First-principles data

We ran r2SCAN+rVV10 on polar orthorhombic (Pca21) ZrO2 with Al on 6.25% of the cation sites and compensating vacancies on 1.56% of the O sites (clamped to the polar phase's (001) plane at +1% biaxial strain, in its own lowest orientation, one quasi-random Zr30Al2O63 cell) and found that its CN_eff(Al) is 4.9, its average first-shell bond length of Al is 1.894 Å, its CN_eff(Zr) is 6.4, its average first-shell bond length of Zr is 2.139 Å, its CN_eff(O) is 3.2 and its average first-shell bond length of O is 2.120 Å. We ran r2SCAN+rVV10 on Zn+Si co-substituted rocksalt AlN (cation-site fractions: 12.5% Zn, 12.5% Si) (stress-free, one quasi-random Al36Zn6Si6N48 cell) and found that its CN_eff(Al) is 5.9, its average first-shell bond length of Al is 2.020 Å, its CN_eff(Si) is 5.9, its average first-shell bond length of Si is 1.935 Å, its CN_eff(Zn) is 5.9 and its average first-shell bond length of Zn is 2.112 Å. We ran r2SCAN+rVV10 on wurtzite AlN alloyed with Lu at 8.33% of the cation sites (stress-free, one quasi-random Al44Lu4N48 cell) and found that its CN_eff(Al) is 4.0, its average first-shell bond length of Al is 1.897 Å, its CN_eff(Lu) is 4.0, its average first-shell bond length of Lu is 2.137 Å, its CN_eff(N) is 3.9 and its average first-shell bond length of N is 1.905 Å. We ran r2SCAN+rVV10 on layered hexagonal (held flat) AlN with Mg on 2.08% of the cation sites and O on 2.08% of the anion sites (stress-free, one quasi-random Al47MgN47O cell) and found that its CN_eff(Al) is 4.7, its average first-shell bond length of Al is 1.944 Å, its CN_eff(Mg) is 4.9, its average first-shell bond length of Mg is 2.053 Å, its CN_eff(N) is 4.7 and its average first-shell bond length of N is 1.945 Å. When t-phase ZrO<sub>2</sub> (space group P42/nmc) with 3.12 cation% Al and 3.12 cation% Ta (stress-free, one quasi-random Zr30AlTaO64 cell) is calculated with r2SCAN+rVV10, the CN_eff(Al) is 4.0, the average first-shell bond length of Al is 1.833 Å, the CN_eff(Zr) is 6.5, the average first-shell bond length of Zr is 2.147 Å, the CN_eff(Ta) is 5.2 and the average first-shell bond length of Ta is 1.980 Å. When layered hexagonal AlN alloyed with Sc (25% of the cation sublattice), flat layers imposed (clamped to the wurtzite phase's (0001) plane at -3% biaxial strain, one quasi-random Al36Sc12N48 cell) is calculated with r2SCAN+rVV10, the CN_eff(Al) is 3.1, the average first-shell bond length of Al is 1.771 Å, the CN_eff(Sc) is 3.9, the average first-shell bond length of Sc is 1.982 Å, the CN_eff(N) is 3.1 and the average first-shell bond length of N is 1.803 Å. When rock-salt Al<sub>0.67</sub>Sc<sub>0.33</sub>N with 12.5% Ti substitution and 4.17% compensating cation vacancies (both per cation site) (stress-free, one quasi-random Al24Sc16Ti6N48 cell) is calculated with r2SCAN+rVV10, the CN_eff(Al) is 5.7, the average first-shell bond length of Al is 2.063 Å, the CN_eff(Sc) is 5.9, the average first-shell bond length of Sc is 2.170 Å, the CN_eff(Ti) is 5.5 and the average first-shell bond length of Ti is 2.061 Å. We ran r2SCAN+rVV10 on polar orthorhombic (Pca21) HfO<sub>2</sub> with Al on 6.25% of the cation sites and compensating vacancies on 1.56% of the O sites ((111) film at -2% biaxial strain, one quasi-random Hf30Al2O63 cell) (remark: the polar phase is strongly distorted) and found that its CN_eff(Al) is 4.4, its average first-shell bond length of Al is 1.840 Å, its CN_eff(Hf) is 6.5, its average first-shell bond length of Hf is 2.114 Å, its CN_eff(O) is 3.2 and its average first-shell bond length of O is 2.094 Å. We ran r2SCAN+rVV10 on zincblende Al<sub>0.75</sub>Sc<sub>0.25</sub>N with 8.33% Lu cation substitution (stress-free, one quasi-random Al32Sc12Lu4N48 cell) and found that its CN_eff(Al) is 4.0, its average first-shell bond length of Al is 1.915 Å, its CN_eff(Sc) is 4.0, its average first-shell bond length of Sc is 2.072 Å, its CN_eff(Lu) is 4.0 and its average first-shell bond length of Lu is 2.147 Å. When Mg+Ta co-substituted rocksalt AlN (cation-site fractions: 33.3% Mg, 16.7% Ta) (stress-free, one quasi-random Al24Mg16Ta8N48 cell) is calculated with r2SCAN+rVV10, the CN_eff(Al) is 5.6, the average first-shell bond length of Al is 2.053 Å, the CN_eff(Ta) is 5.6, the average first-shell bond length of Ta is 2.069 Å, the CN_eff(Mg) is 5.8 and the average first-shell bond length of Mg is 2.156 Å. When nonpolar layered hexagonal AlN in which the layers are held flat and scandium substitutes for 16.7% of the cations by filling neighboring basal layers in sequence (stress-free, Al40Sc8N48 cell) is calculated with r2SCAN+rVV10, the CN_eff(Al) is 4.7, the average first-shell bond length of Al is 1.972 Å, the CN_eff(Sc) is 4.7, the average first-shell bond length of Sc is 2.052 Å, the CN_eff(N) is 4.7 and the average first-shell bond length of N is 1.983 Å. When tetragonal Hf<sub>0.5</sub>Zr<sub>0.5</sub>O<sub>2</sub> (P42/nmc) whose cation sites are 6.25% Al and 3.12% Ge and whose O sites are 1.56% vacant for charge compensation (stress-free, one quasi-random Zr15Hf14Al2GeO63 cell) is calculated with r2SCAN+rVV10 (remark: the tetragonal cell is distorted, and is tetragonal only on average), the CN_eff(Al) is 4.1, the average first-shell bond length of Al is 1.798 Å, the CN_eff(Hf) is 6.5, the average first-shell bond length of Hf is 2.128 Å, the CN_eff(Zr) is 6.6 and the average first-shell bond length of Zr is 2.144 Å.